freestanding HfO2 membrane with (001) faces and 6 cation layers, derived from the polar oIII polymorph (Pca2_1), P ∥ c, 1×2 supercell of area 52 Å², 2 OH⁻/H⁺ adsorbate pairs on the +/− polar faces, 2 La on Hf sites plus 1 V_O, dopants in the first cation layer at the − face by LDA on r2SCAN+rVV10 geometries (remark: the same calculation in r2SCAN+rVV10 missed its lab check; includes a lasting rearrangement of the host; the doped film is only metastable with the dopants in the middle) -> energy change on moving La from the middle of the film to the given site (negative if favorable) -0.894 eV per La
t-Hf0.5Zr0.5O2 (101) slab in vacuum (P42/nmc, 6 cation layers), indexed on a 3.6 × 3.6 × 5.2 Å cell, Hf and Zr in alternate planes, bare, doped with 1 La for Hf and 1 interstitial H per 45 Å² cell, dopants in the second cation layer by one-shot HSE06 on r2SCAN+rVV10 orbitals and geometries (remark: the same calculation in r2SCAN+rVV10 missed its lab check; the doped film is only metastable; the doped film is only metastable with the dopants in the middle) -> energy change on moving La from the middle of the film to the given site (negative if favorable) -0.410 eV per La